First-principles data

Q: What does r²SCAN give for the (001) surface of Ta-Zn compound Ta3Zn (P4/nmm, no. 129) (remark: on (001), next to Ta and Zn)?
A: The energy of H2O's fragments side by side in r2SCAN is -1.61 eV.

Q: What does r²SCAN give for the (100) surface of titanium tantalum carbide TiTa3C4 (Pm-3m, no. 221) (remark: on the TiTaC2 side of (100), O next to Ta, H to C)?
A: The energy of H2O's fragments side by side in r2SCAN is -0.83 eV.

Q: What does r²SCAN give for an In9Sn7OTe15(02-21) slab (R3m, no. 160) (remark: on the In4Sn4Te7 side of (02−21), O next to In, H to O)?
A: The energy of H2O's fragments side by side in r2SCAN is -1.01 eV.

Q: What does r²SCAN give for the (0001) surface of Ta6Au5C4 (P3m1) (remark: on the second side of (0001), next to Au)?
A: The energy of H2O's fragments side by side in r2SCAN is 0.72 eV.

Q: What does r²SCAN give for the (100) surface of Hf12Re3Os6Ag5 (Cmmm) (remark: on (100), next to Ag and Hf)?
A: The energy of H2O's fragments side by side in r2SCAN is -0.90 eV.

Task: estimate the r²SCAN result for a MgRhIr2AlGe(001) slab (Pnma, no. 62) (remark: on (001), O next to Mg and Rh, H to Ir).
Answer: energy of H2O's fragments side by side in r2SCAN -0.93 eV

Task: estimate the r²SCAN result for a Hf2Ti4HgC4Cl3(0001) slab (P-3m1, no. 164) (remark: on the Cl side of (0001), O next to Ti, H to C).
Answer: energy of H2O's fragments side by side in r2SCAN -1.19 eV

Task: estimate the r²SCAN result for the (100) surface of Co-Ni-Pt compound Co5Ni3Pt7 (Cmmm, no. 65) (remark: on the first side of (100), next to Ni and Pt).
Answer: energy of H2O's fragments side by side in r2SCAN -0.65 eV

Q: What does r²SCAN give for a monoclinic Cu6Sn5(112) slab (remark: on (112), O next to Cu and Sn, H to Cu)?
A: The energy of H2O's fragments side by side in r2SCAN is -0.08 eV.

Q: What does r²SCAN give for the (110) surface of PtCd4 (Im-3m) (remark: on (110), O next to Cd, H to Pt)?
A: The energy of H2O's fragments side by side in r2SCAN is -0.08 eV.

Task: estimate the r²SCAN result for a TiGeSi(010) slab (Cmcm, no. 63) (remark: on (010), next to Ge and Ti).
Answer: energy of H2O's fragments side by side in r2SCAN -0.09 eV

Q: What does r²SCAN give for the (010) surface of Cr7Nb5O24 (Cmm2) (remark: on the second side of (010), O next to Cr, H to O)?
A: The energy of H2O's fragments side by side in r2SCAN is -1.10 eV.

Task: estimate the r²SCAN result for the (0001) surface of Hf2TiAu2C2 (R-3m) (remark: on (0001), O next to Au, H to Au and Hf).
Answer: energy of H2O's fragments side by side in r2SCAN 0.64 eV

Q: What does r²SCAN give for the (110) surface of hafnium niobium carbide HfNbC2 (P4/nmm, no. 129) (remark: on (110), O next to Hf, H to C)?
A: The energy of H2O's fragments side by side in r2SCAN is -1.12 eV.

Q: What does r²SCAN give for the (10-1) surface of zirconium molybdenum nitride Zr5MoN6 (C2/m, no. 12) (remark: on (10−1), O next to Zr, H to N)?
A: The energy of H2O's fragments side by side in r2SCAN is -1.31 eV.

Task: estimate the r²SCAN result for the (0001) surface of Zr2SnC MAX phase (P63/mmc) (remark: on the Zr side of (0001), next to Zr).
Answer: energy of H2O's fragments side by side in r2SCAN -4.52 eV